Task: estimate the rev-vdW-DF2 result for Cl absorbed interstitially just under the Si-terminated NbSi₂(101̄2) surface (1.0 Cl/nm², most stable site at a depth of 2.15–4.3 Å) (remark: this method missed its lab check on pure metals; metastable, as a structure with a displaced host atom lies over 1 eV lower; reference state: a host atom moved far off its site).
Answer: energy relative to Cl on the surface 7.33 eV